Calculated properties

monoclinic TaSbO₅ (Pm, #6), -1.6% isotropic strain within the (100) plane
functional: LDA
hole effective mass (harmonic mean over directions): 1.775 m0
ΔE vs. the undeformed cell: 6.271 meV per atom
mean in-plane stress σ∥ (positive = tensile): -4.237 GPa